First-principles data

Task: estimate the PBEsol result for brookite (TiO2) (under biaxial strain of -1.2% in the (001) plane).
Answer: calculated minimum direct band gap 2.302 eV
In the lab, unstrained TiO2 (brookite, Pbca) shows a band gap of 3.2 eV (direct).

Task: estimate the PBE result for In2Ga3AlN6 [Cm] (under biaxial strain of +2.4% in the (100) plane, other dimensions fixed).
Answer: calculated minimum direct band gap 0.791 eV